[r²SCAN] Pb solute at the Σ5(310)[001] STGB in fcc Cu, solute on the Cu site 1.6 Å away from the interface plane, boundary area of 0.81 nm² per solute atom (remark: this method missed its lab check): E_seg relative to a substitutional site in bulk Cu (negative if bound) = -0.58 eV